compound & case & functional & remark & effect of solute on work of separation, per solute atom, Rice-Wang (positive = cohesion-enhancing, negative = embrittling), ground-state solute site on either fracture surface [eV] & ΔW$_{sep}$ (solute at its lowest-energy fracture-surface site) [J/m2] \\
\hline
N at the (11-21)[1-100] symmetric tilt grain boundary in hcp Ru & one solute atom per 0.84 nm² & r²SCAN & only its sign was checked against measurements; the host has moments that may be an artifact & -2.17 & -0.42 \\
H segregated at the Σ5 (210)[001] symmetric tilt grain boundary in fcc Cu & one solute atom per 0.86 nm² & r²SCAN & only its sign was checked against measurements & -0.44 & -0.08 \\
bcc Mo symmetric tilt Σ9 (221)/[1$\bar{1}$0] GB with O solute & one solute atom per 0.89 nm² & r²SCAN & only its sign was checked against measurements & -1.13 & -0.20 \\